{"formula": "bare Cu(111)", "case": "reaction Ru(tmm)(CO)3 → Ru(CO)3* + tmm* (Ru(tmm)(CO)3 = tricarbonyl(trimethylenemethane)ruthenium) at a full inhibitor layer of benzenethiol (bound by PhSH → C6H5S* + ½ H2; 5.4 per nm²), less one molecule per cell,, 1.48 nm² cell, gas at 10 Pa", "xc": "transition-state theory on optB88-vdW//r2SCAN+rVV10", "remark": "not checked against measurements; a lower path may exist; from a constrained structure, not a true saddle; includes a rearrangement of the surface; the final products' energy is unknown; the inhibitors move aside, over an unknown barrier; the top may be a constrained point on the way into the layer; with estimated vibrations", "log10 of the net rate per site in s⁻¹, ignoring competing reactions (150 °C)": -47.3, "log10 of the net rate per site in s⁻¹, ignoring competing reactions (250 °C)": -38.4, "log10 of the net rate per site in s⁻¹, ignoring competing reactions (350 °C)": -32.3}